{"compound": "WSeBr4", "space_group": "P-1", "method": "r²SCAN+rVV10", "E_form [eV/atom]": -0.52}
{"compound": "Ce2Al9C8", "space_group": "R3m", "method": "DFT (r2SCAN)", "E_form [eV/atom]": -0.30}
{"compound": "cobalt(II) selenide (CoSe)", "space_group": "P-3m1", "experiment": "CoSe (P63/mmc): formation enthalpy = -14.6 kcal/mol (298 K)", "method": "DFT (r2SCAN)", "E_form [eV/atom]": -0.24}
{"compound": "K3U4O12", "space_group": "P4/nmm", "method": "r²SCAN+U", "E_form [eV/atom]": -3.17}
{"compound": "L12 CrNi3", "method": "DFT (r2SCAN)", "E_form [eV/atom]": 0.02}
{"compound": "Zn3Sn2ON4", "space_group": "Cmc21", "method": "DFT (r2SCAN)", "E_form [eV/atom]": -0.36}
{"compound": "Ti2RuAl", "space_group": "Fm-3m", "method": "DFT (r2SCAN)", "E_form [eV/atom]": -0.49}
{"compound": "ZrTi2Ni9", "space_group": "R-3m", "method": "DFT (r2SCAN)", "E_form [eV/atom]": -0.44}
{"compound": "Mn3CrO6", "space_group": "C2/m", "method": "r²SCAN+U", "E_form [eV/atom]": -2.02}
{"compound": "LuCu3BeS4", "space_group": "Cc", "method": "DFT (r2SCAN)", "E_form [eV/atom]": -0.95}
{"compound": "CuPtO2", "space_group": "Pmna", "method": "DFT (r2SCAN)", "E_form [eV/atom]": -0.67}
{"compound": "La2Cr2O5N", "space_group": "P1", "method": "r²SCAN+rVV10", "E_form [eV/atom]": -2.85}
{"compound": "scandium(III) selenide (Sc2Se3)", "space_group": "C2/m", "method": "r²SCAN+rVV10", "E_form [eV/atom]": -1.97}
{"compound": "KCu3S2", "space_group": "P63/mmc", "method": "hybrid DFT (HSE06)", "E_form [eV/atom]": -0.63}
{"compound": "Co2ZrAl", "space_group": "Fm-3m", "method": "DFT (r2SCAN)", "E_form [eV/atom]": -0.51}
{"compound": "EuPtBi", "space_group": "P63mc", "method": "DFT (r2SCAN)", "E_form [eV/atom]": -0.87}